Calculated properties

r²SCAN gives an O atom (bonded to 2 In and 1 Ga; 3.14 Å from the defect) at an O vacancy holding two H (charge 0; as two H on metals; the missing O was bonded to 1 In, 1 Ga and 1 Zn; nearest metals Ga at 1.9 Å, Zn at 2.3 Å, In at 2.5 Å, Ga at 2.8 Å and Ga at 3.1 Å) in amorphous form of InGaZnO4 (remark: not checked against measurements; a learned potential made the glass; includes a lasting rearrangement of the glass; with the core hole its sign may differ) an initial-state O 1s binding-energy shift (relative to its element's mean in the defect-free film) of 0.00 eV and an initial-state O 1s binding-energy shift (relative to the same atom without the defect) of 0.07 eV.